Q: What does optB88-vdW//r²SCAN+rVV10 give for the reaction CH3O3S* + H2O → MeSO3H + OH* at a full inhibitor layer of methanesulfonic acid (bound by MeSO3H → CH3SO3* + ½ H2; 5.4 per nm²) on clean (111) surface of copper (1.48 nm² cell) (remark: r2SCAN+rVV10 missed its lab check on layers' densities and losses; other bonds change too)?
A: The TS energy relative to separated reactants is 0.19 eV, the reaction energy from the separated reactants to the adsorbed products is -0.25 eV, the overall reaction energy, separated reactants to separated products is 0.90 eV and the gaseous product desorption energy is 1.15 eV.

Task: estimate the ωB97M-V//r²SCAN+rVV10 result for the reaction O-H* + Ta(NMe2)5 → O-Ta(NMe2)4* + HNMe2 (Ta(NMe2)5 = pentakis(dimethylamido)tantalum) at a full inhibitor layer of acetic acid (bound by AcOH + OH* → C2H3O2* + H2O; 3.4 per nm²) on amorphous SiO2 with 4.1 OH per nm² (1.45 nm² cell) (remark: not checked against measurements; one patch of a glass that a learned potential made; the slab has a lower form).
Answer: TS energy relative to separated reactants 0.43 eV, energy barrier with respect to the adsorbed state 1.33 eV, change in transition-state energy on inhibition, inhibited minus uninhibited, most favourable site on each surface 1.58 eV and overall reaction energy, separated reactants to separated products -0.35 eV

Q: What does rev-vdW-DF2//r²SCAN+rVV10 give for the reaction Hf(MeCp)2Me(OMe) → C14H19HfO* + H* (by C-H scission; Hf(MeCp)2Me(OMe) = methoxo(methyl)bis(methylcyclopentadienyl)hafnium) at a full inhibitor layer of acetic acid (bound by AcOH → C2H3O2* + ½ H2; 7.6 per nm²), less one molecule per cell, on bare Ru(0001) (1.57 nm² cell) (remark: not checked against measurements)?
A: The TS energy relative to separated reactants is 1.57 eV, the energy barrier with respect to the adsorbed state is 2.08 eV and the change in transition-state energy on inhibition, inhibited minus uninhibited, most favourable site on each surface is 3.29 eV.

Task: estimate the r²SCAN+rVV10 result for the reaction WF6 → WF5* + F* at a full inhibitor layer of bis(dimethylamino)dimethylsilane (bound by SiMe2(NMe2)2 → SiC4H12N* + C2H6N*; 1.1 per nm²) on bare TiN(100) (1.78 nm² cell) (remark: not checked against measurements).
Answer: TS energy relative to separated reactants -2.80 eV, energy barrier with respect to the adsorbed state 0.67 eV, change in transition-state energy on inhibition, inhibited minus uninhibited, most favourable site on each surface 0.32 eV and reaction energy from the separated reactants to the adsorbed products -4.66 eV

Task: estimate the rev-vdW-DF2//r²SCAN+rVV10 result for the reaction CH3(g) + H* → CH4(g) (abstraction by a radical) at a surface N adatom on GaN(0001)-2×2, N adatom structure, H-covered (1.05 nm² cell) (remark: r2SCAN+rVV10 missed its lab check on barriers; a higher saddle may lie on the way; the barrier may be largely the molecule's release from another site).
Answer: transition state energy with respect to the isolated reactants 0.18 eV and reverse activation barrier measured from the adsorbed final state 0.23 eV

Q: What does r²SCAN on r²SCAN+rVV10 geometries give for the reaction Si-N + HF → Si-F + H-N of one molecule with one Si-N bond in amorphous Si₄₀O₄₀N₁₈C₁₀H₁₄ cell representing SiOCN with 11 at.% H (at one 1.72 Å bond picked as typical, with the attacked Si bonded to 2 O and 2 N, and the leaving N to 3 Si at angles of 118° and 118° to the bond) (remark: barely checked against measurements; the glass is a bond-switching model; other bonds change too; probably about 0.2 eV too low, to judge by coupled cluster on molecules; the highest of 2 saddles; the attacked bond doesn't fully break)?
A: The energy of the activated complex relative to the free gas and the bare glass is 1.52 eV and the activation energy relative to the molecule's lowest-energy state next to the bond is 1.68 eV.

Task: estimate the rev-vdW-DF2 on r²SCAN+rVV10 geometries result for the reaction Si-C + HCl → Si-Cl + H-C of one molecule with one Si-C bond in CH₂-bridged OSG (SiCOH) with CH₂ at 25% of the bridging sites (modeled as Si₃₂C₁₆O₄₈H₃₂) (at one 1.85 Å bond picked as typical, with the attacked Si bonded to 2 O and 2 C, and the leaving C to 2 H and 2 Si at angles of 110°, 110° and 111° to the bond) (remark: barely checked against measurements; the glass is a bond-switching model; probably about 0.2 eV too low, to judge by coupled cluster on molecules).
Answer: energy of the activated complex relative to the free gas and the bare glass 1.60 eV and activation energy relative to the molecule's lowest-energy state next to the bond 2.10 eV

Task: estimate the PBE0-D3(BJ) on r²SCAN+rVV10 geometries result for the reaction P-O + H2O → P-OH + H-O of one molecule with one P-O bond in phosphosilicate glass with one P to eight Si (modelled as Si32P4O74) (mean over 3 typical bonds) (remark: barely checked against measurements; the glass is a bond-switching model; probably about 0.2 eV too low, to judge by coupled cluster on molecules; the H passes by way of another atom; at some sites a higher saddle may lie on the way).
Answer: energy of the activated complex relative to the free gas and the bare glass 1.56 eV

Task: estimate the optB88-vdW//r²SCAN+rVV10 result for the reaction MoCl5 → MoCl4* + Cl* at a full inhibitor layer of ethanol (bound by EtOH + OH* → C2H5O* + H2O; 5.4 per nm²), less one molecule per cell, on amorphous Al₂O₃ surface bearing 7.2 OH groups per nm² (1.11 nm² cell) (remark: not checked against measurements; from a constrained structure, not a true saddle; one patch of a glass that a learned potential made; the slab has a lower form; the true top may be higher).
Answer: TS energy relative to separated reactants 0.99 eV, energy barrier with respect to the adsorbed state 2.08 eV and change in transition-state energy on inhibition, inhibited minus uninhibited, most favourable site on each surface 2.57 eV

Task: estimate the optB88-vdW//r²SCAN+rVV10 result for the reaction HfCl4 → HfCl3* + Cl* at a full inhibitor layer of ethanol (bound by EtOH → C2H5O* + ½ H2; 5.9 per nm²), less one molecule per cell, on clean (110) surface of molybdenum (1.54 nm² cell) (remark: not checked against measurements; from a constrained structure, not a true saddle; the inhibitors move aside, over an unknown barrier; the reference layer relaxed to a lower form; the top may be a constrained point on the way into the layer).
Answer: TS energy relative to separated reactants 0.13 eV and change in transition-state energy on inhibition, inhibited minus uninhibited, most favourable site on each surface 2.89 eV

Q: What does r²SCAN+rVV10 give for the reaction N-H* + MoO2Cl2 → N-MoO2Cl* + HCl at a full inhibitor layer of HCOOH (bound by HCOOH + NH2* → CHO2* + NH3; 4.3 per nm²) on amorphous Si3N4 with 4.3 NH2 and 4.3 NH per nm² (1.16 nm² cell) (remark: not checked against measurements; an unconfirmed saddle; its edge-sharing tetrahedra may be unusually reactive; one patch of a glass that a learned potential made; the slab has a lower form)?
A: The TS energy relative to separated reactants is 0.15 eV and the energy barrier with respect to the adsorbed state is 1.13 eV.

Q: What does rev-vdW-DF2//r²SCAN+rVV10 give for the reaction O-[C6H11]* + Hf(NMe2)4 → O-Hf(NMe2)3* + [C6H11]NMe2 (Hf(NMe2)4 = tetrakis(dimethylamido)hafnium) at a full inhibitor layer of 3-hexyne (bound by hexyne + H* → C6H11*; 2.7 per nm²), less one molecule per cell, on amorphous TiO₂ surface bearing 4.1 OH groups per nm² (1.46 nm² cell) (remark: not checked against measurements; one patch of a glass that a learned potential made)?
A: The TS energy relative to separated reactants is -0.14 eV, the energy barrier with respect to the adsorbed state is 0.56 eV, the reaction energy from the separated reactants to the adsorbed products is -1.90 eV and the overall reaction energy, separated reactants to separated products is -1.38 eV.